- Ti$_{4}$Pt$_{2}$Si$_{3}$Ge (Amm2, No. 38): PBEsol+DMFT maximum long-time d-shell magnetic moment in the paramagnetic phase 0.191 μ_B, highest instantaneous on-site magnetic moment of the d electrons 1.655 μ_B, m*/m$_{band}$ 1.199
- Ni$_{2}$Cu$_{4}$SnSb$_{7}$ (Pm, No. 6): PBEsol+DMFT maximum long-time d-shell magnetic moment in the paramagnetic phase 0.061 μ_B, highest instantaneous on-site magnetic moment of the d electrons 0.957 μ_B, m*/m$_{band}$ 1.078
- BaSrNi$_{4}$Zn$_{6}$ (Amm2, No. 38): PBEsol+DMFT maximum long-time d-shell magnetic moment in the paramagnetic phase 0.048 μ_B, highest instantaneous on-site magnetic moment of the d electrons 0.907 μ_B, m*/m$_{band}$ 1.141
- LaCrF6 (Fm-3m), (001) surface, 8.4 Å film: PBEsol+DMFT maximum long-time d-shell magnetic moment in the paramagnetic phase 2.924 μ_B, highest instantaneous on-site magnetic moment of the d electrons 3.008 μ_B
- MgFe$_{2}$Pd$_{9}$ (P4/mmm, No. 123), neutral antisite palladium on the magnesium sublattice, supercell size: 48 atoms: PBEsol+DMFT maximum long-time d-shell magnetic moment in the paramagnetic phase 3.006 μ_B, highest instantaneous on-site magnetic moment of the d electrons 3.112 μ_B
- Mn$_{3}$Co$_{2}$Pt$_{2}$Ni$_{5}$ (Pm, No. 6), neutral manganese monovacancy (next to 2 Co, 9 Ni and 1 Pt), supercell size: 24 atoms: PBEsol+DMFT maximum long-time d-shell magnetic moment in the paramagnetic phase 3.647 μ_B, highest instantaneous on-site magnetic moment of the d electrons 3.794 μ_B
- wurtzite zinc selenide, chromium replacing zinc, 1/18 substitution: PBEsol+DMFT maximum long-time d-shell magnetic moment in the paramagnetic phase 3.916 μ_B, highest instantaneous on-site magnetic moment of the d electrons 3.981 μ_B
- Nb5As4 (I4/m): PBEsol+DMFT maximum long-time d-shell magnetic moment in the paramagnetic phase 0.087 μ_B, highest instantaneous on-site magnetic moment of the d electrons 1.721 μ_B
- RuCo$_{2}$Ni (P-6m2, No. 187): PBEsol+DMFT maximum long-time d-shell magnetic moment in the paramagnetic phase 0.664 μ_B, highest instantaneous on-site magnetic moment of the d electrons 1.609 μ_B
- Heusler Co$_{2}$MnGa: PBEsol+DMFT maximum long-time d-shell magnetic moment in the paramagnetic phase 3.290 μ_B, highest instantaneous on-site magnetic moment of the d electrons 3.502 μ_B
- MnFe$_{2}$Pt$_{2}$Ni$_{5}$ (P4mm, No. 99), gallium replacing nickel (site 5 of 5), 20% Ga doping: PBEsol+DMFT maximum long-time d-shell magnetic moment in the paramagnetic phase 2.712 μ_B, highest instantaneous on-site magnetic moment of the d electrons 3.090 μ_B
- CsFeF4 (P4/nmm): PBEsol+DMFT (remark: not the ground state) maximum long-time d-shell magnetic moment in the paramagnetic phase 4.800 μ_B, highest instantaneous on-site magnetic moment of the d electrons 4.819 μ_B
- FeIr3Ga2 (P4/mmm), (101) surface, 8.5 Å film: PBEsol+DMFT maximum long-time d-shell magnetic moment in the paramagnetic phase 2.824 μ_B, highest instantaneous on-site magnetic moment of the d electrons 2.990 μ_B
- NiGaAlO$_{4}$ (Imma, No. 74), indium replacing gallium, 1/4 substitution: PBEsol+DMFT (remark: not the ground state) maximum long-time d-shell magnetic moment in the paramagnetic phase 1.864 μ_B, highest instantaneous on-site magnetic moment of the d electrons 1.901 μ_B
- chalcopyrite cadmium germanium phosphide, nickel replacing germanium, 1/8 substitution: PBEsol+DMFT maximum long-time d-shell magnetic moment in the paramagnetic phase 0.126 μ_B, highest instantaneous on-site magnetic moment of the d electrons 0.885 μ_B
- Ti$_{3}$Au$_{4}$ (I4/mmm, No. 139): PBEsol+DMFT maximum long-time d-shell magnetic moment in the paramagnetic phase 0.464 μ_B, highest instantaneous on-site magnetic moment of the d electrons 1.699 μ_B
- LaMnGe (P4/nmm, No. 129), tin replacing germanium, 1/8 substitution: PBEsol+DMFT maximum long-time d-shell magnetic moment in the paramagnetic phase 3.610 μ_B, highest instantaneous on-site magnetic moment of the d electrons 3.748 μ_B
- PtAg$_{3}$ (Pm-3m, No. 221), molybdenum replacing platinum, 25% Mo doping: PBEsol+DMFT maximum long-time d-shell magnetic moment in the paramagnetic phase 3.669 μ_B, highest instantaneous on-site magnetic moment of the d electrons 3.854 μ_B
- Nb$_{2}$MoVS$_{8}$ (P-6m2, No. 187), antimony replacing sulfur (site 1 of 4), 3.12% Sb doping: PBEsol+DMFT maximum long-time d-shell magnetic moment in the paramagnetic phase 0.544 μ_B, highest instantaneous on-site magnetic moment of the d electrons 1.829 μ_B
- D03 Fe$_{3}$Ge, (110) facet, slab thickness = 6.0 Å: PBEsol+DMFT maximum long-time d-shell magnetic moment in the paramagnetic phase 2.359 μ_B, highest instantaneous on-site magnetic moment of the d electrons 2.625 μ_B
- PdAu (Pmma, No. 51), (100) facet, slab thickness = 4.7 Å: PBEsol+DMFT maximum long-time d-shell magnetic moment in the paramagnetic phase 0.055 μ_B, highest instantaneous on-site magnetic moment of the d electrons 0.629 μ_B, m*/m$_{band}$ 1.092
- cubic perovskite BaNbO$_{3}$, lithium replacing niobium, 1/8 substitution: PBEsol+DMFT maximum long-time d-shell magnetic moment in the paramagnetic phase 0.183 μ_B, highest instantaneous on-site magnetic moment of the d electrons 1.434 μ_B
- Mn$_{2}$Fe$_{4}$Co (C2, No. 5): PBEsol+DMFT maximum long-time d-shell magnetic moment in the paramagnetic phase 3.016 μ_B, highest instantaneous on-site magnetic moment of the d electrons 3.341 μ_B
- V$_{2}$IrC (R3m, No. 160), (11-20) facet, slab thickness = 4.2 Å: PBEsol+DMFT maximum long-time d-shell magnetic moment in the paramagnetic phase 0.243 μ_B, highest instantaneous on-site magnetic moment of the d electrons 1.815 μ_B, m*/m$_{band}$ 1.119